DFT results

O vacancy with added 2 H near the interface of amorphous Al2O3 on ZnO(11-20), 0.5 Å into the a-Al₂O₃ from interface 1 / HISS (remark: one site in one model; one charge is only metastable; the same calculation in HSE06 missed its lab check) / Fermi level position above the ZnO VBM where the stable charge state changes between +2 and +1: 6.25 eV / Fermi level position above the ZnO VBM where the stable charge state changes between +2 and 0: 3.87 eV